| formula | space group | case | functional | remark | result |
|---|---|---|---|---|---|
| CoPdGe4 | R-3m, rhombohedral | - | GGA-PBEsol | - | electronic DOS in a window of about ±0.4 eV centered on the Fermi energy 0.379 states/eV per atom |
| In6Al7 | R-3m | neutral Al vacancy (6-fold site), 26-atom cell, Al-rich | r²SCAN+SOC | doubtful: it includes the strain energy of another functional's geometry | energy of formation 0.45 eV |
| NbCoAl5 | P4/mmm, tetragonal | - | GGA-PBEsol | - | electronic DOS in a window of about ±0.4 eV centered on the Fermi energy 0.500 states/eV per atom |
| Ti2Co2Pd | P4/mbm | (100) surface, 6.7 Å film | EAM (force field) | - | specific surface energy 1.59 J m-2 |
| Ge2Si5C5 | P3m1, trigonal | neutral Ge vacancy (VGe) (3-fold site), 48-site supercell | GFN1-xTB (tight binding) | - | electronic DOS in a window of about ±0.4 eV centered on the Fermi energy 0.177 states/eV per atom |
| IrCo2(001) surface | C2/m, monoclinic | slab thickness = 5.8 Å | r2SCAN meta-GGA | - | electronic DOS in a window of about ±0.2 eV centered on the Fermi energy 0.961 states/eV per atom; spin polarization around the Fermi energy -48.12 %; largest local magnetic moment (spin contribution) 2.005 Bohr magnetons |
| ZrTaIr6 | P4/mmm, tetragonal | neutral Ir vacancy (VIr) (site 1 of 2), 32-atom supercell, referenced to the pure elements | vdW-DF-C09 | doubtful: it includes the strain energy of another functional's geometry | energy of formation 3.75 eV |
| TiCl2 (titanium(II) chloride) | - | 2D sheet | r2SCAN meta-GGA | - | calculated widest band gap in the vicinity of the Fermi level 1.048 eV; calculated HOMO-LUMO gap 1.048 eV |
| YAg7Al5 | C2 | Si substituting for Al (next to 6 Ag and 4 Al), 1 in 10 | HSE06 hybrid DFT | - | substitutional energy 0.78 eV |
| Mg5Pt2(001) surface | C2/c, monoclinic | slab thickness = 3.7 Å | GGA-PBEsol | doubtful | electronic DOS in a window of about ±0.2 eV centered on the Fermi energy 0.471 states/eV per atom |
| HfSnS2(11-20) surface | R-3m, rhombohedral | slab thickness = 13.9 Å | r2SCAN meta-GGA | - | specific surface energy 0.70 J m-2 |
| GaAl4As5(100) surface | I-4m2, tetragonal | slab thickness = 6.0 Å | vdW-DF3-opt2 | - | calculated bandgap 0.36 eV |
| MgCdZn2Se4(010) surface | Cm, monoclinic | slab thickness = 10.3 Å | GGA-PBEsol | - | specific surface energy 0.40 J m-2 |
| TiNb5(100) surface | Cmmm, orthorhombic | slab thickness = 9.2 Å | r2SCAN meta-GGA | - | electronic DOS in a window of about ±0.2 eV centered on the Fermi energy 1.388 states/eV per atom |
| YRhPtSi2 | I-4m2, tetragonal | - | r2SCAN meta-GGA | - | electronic DOS in a window of about ±0.4 eV centered on the Fermi energy 0.493 states/eV per atom |
| MgPbF6(11-20) surface | R-3, rhombohedral | slab thickness = 5.3 Å | PET-OMat-S (machine-learned potential) | - | specific surface energy 0.58 J m-2 |
| In2Ga2N3As | R3m, rhombohedral | Mg on the In site (MgIn) (4-fold site), 1/8 substitution | r2SCAN meta-GGA | - | unit cell dimension a 3.518 Å; cell length c 35.35 Å; average bond length at the dopant site (4 nearest neighbors) 2.110 Å; lattice volume change on a per-atom basis -1.792 % |
| LuAgTe2 | P-3m1, trigonal | I on the Te site (ITe), 1/18 substitution | r²SCAN+D3(BJ)-ATM | - | substitutional energy 0.39 eV |
| HfPt6Ga | P4/mmm, tetragonal | neutral Pt vacancy (VPt) (next to 4 Ga and 8 Pt), 32-site supercell | rev-vdW-DF2 | - | electronic DOS in a window of about ±0.4 eV centered on the Fermi energy 0.461 states/eV per atom |
| LaCu4Al8 | C2/m, monoclinic | - | GGA-PBEsol | - | electronic DOS in a window of about ±0.4 eV centered on the Fermi energy 0.298 states/eV per atom |
| Ti5Al2CN2 | R-3m | neutral N-on-C antisite, 40-atom cell, from the pure elements | optPBE-vdW | doubtful: it includes the strain energy of another functional's geometry | energy of formation -2.10 eV |
| PbSnSSe(10-10) surface | R-3m, rhombohedral | slab thickness = 6.0 Å | HSE06 hybrid DFT | - | conduction band minimum below the vacuum level 3.95 eV |
| TiTaMo2(001) surface | Cmcm, orthorhombic | slab thickness = 6.7 Å | HSE12 | - | work function Φ 4.86 eV |
| Zr2TiSe3Te3 | Cm | - | HSE06 hybrid DFT | - | calculated bandgap 0.00 eV |